First-principles data

r²SCAN+D3(BJ) run on VSe2H, freestanding sheet, parallel-stacked bilayer, Se on top of Se finished: ionization potential = 5.85 eV
PBEsol+D3(BJ) run on Cd2SiGeN4 (I-4), 1 + 1 superlattice (remark: doubtful: it includes the strain energy of another functional's geometry) finished: formation energy = -0.41 eV/atom
vdW-DF-cx run on cubic CaTiO3 (Pm-3m) finished: theoretical band gap = 1.87 eV [observed: CaTiO3 (Pnma): band gap = 3.4 eV (n-type)]
DFT (PBEsol) run on YbPt2As2 (Fmmm, no. 69) finished: formation energy = -0.69 eV/atom
DFT (PBEsol) run on BaMg3Ag2 (P6/mmm, no. 191) finished: volume = 24.6 Å³/atom
DFT (PBEsol) run on KNaNbCl2Br4 (Cm, no. 8), superlattice, 1/1 stacking finished: formation energy = -1.41 eV/atom
MACE-MPA-0 (machine-learned potential) run on Mg2PtCu3 (R-3m, no. 166) finished: formation energy = -0.37 eV/atom
DFT (PBEsol) run on Ir2GaGe (P21/c, no. 14), superlattice, 2/2 stacking finished: formation energy = -0.32 eV/atom
DFT-LDA run on Ga2PSb (Cm) finished: formation energy = -0.19 eV/atom
r2SCAN meta-GGA run on Sc2AuTl (P4/mmm, no. 123) finished: formation energy = -0.62 eV/atom
r2SCAN meta-GGA run on V6AlGa (Pm-3), 1 + 1 superlattice (remark: doubtful) finished: volume = 13.6 Å³/atom
r2SCAN meta-GGA run on TaNbAsP (Cm, no. 8), superlattice, 1/1 stacking finished: density = 9.467 g/cm³, mean distance to the nearest neighbour = 2.552 Å, lattice constant a = 12.06 Å, lattice constant b = 3.387 Å, lattice constant c = 6.793 Å, β of the conventional cell = 106.2 °
DFT-LDA run on Ca2In2S5, freestanding sheet, bilayer, one layer rotated by 180°, S directly above S finished: electron affinity = 5.20 eV
DFT (PBEsol) run on MgAuB4 (P6/mmm, no. 191), superlattice, 2/2 stacking finished: volume = 9.9 Å³/atom
DFT (PBEsol) run on Ba2La2Cu2Se3S3 (Pm, no. 6), superlattice, 1/1 stacking finished: hole mass (harmonic mean over directions) = 1.339 m_e
r²SCAN+rVV10 run on MgZnS2 (P3m1, no. 156), superlattice, 3/3 stacking finished: hole mass (harmonic mean over directions) = 0.636 m_e
DFT (PBEsol) run on A15 vanadium-gallium finished: volume = 13.2 Å³/atom
DFT (PBEsol) run on MgZnC (R-3m, no. 166), superlattice, 4/4 stacking finished: bulk modulus = 116 GPa
r²SCAN+rVV10 run on SnBiTe3 (P21/m) finished: volume = 33.4 Å³/atom
BEEF-vdW run on TaNbB4 (P6/mmm, no. 191), superlattice, 1/1 stacking finished: elastic constant C44 = 218.7 GPa, Poisson's ratio (Hill average) = 0.220, longitudinal speed of sound in a polycrystal = 7.751 km/s, transverse speed of sound in a polycrystal = 4.646 km/s, elastic Debye temperature = 728.9 K
DFT-LDA run on W2HfVS8 (Pmm2, no. 25), superlattice, 1/1 stacking (remark: doubtful: it includes the strain energy of another functional's geometry) finished: formation energy = -1.07 eV/atom
MACE-MPA-0 (machine-learned potential) run on SrPd2Ga (Pmmn, no. 59) finished: shear modulus (Hill average) = 18.20 GPa, Young's modulus (Hill average) = 47.89 GPa, Poisson's ratio (Hill average) = 0.316, longitudinal speed of sound in a polycrystal = 3.152 km/s, transverse speed of sound in a polycrystal = 1.635 km/s, elastic Debye temperature = 192.8 K
r2SCAN meta-GGA run on Rb2LaReN4 (I-4, no. 82) finished: formation energy = -0.75 eV/atom
HSE06 hybrid DFT run on Hf4ZnSn (P4/mmm), 1 + 1 superlattice finished: density of states within about 0.4 eV of the Fermi level = 0.434 states/eV per atom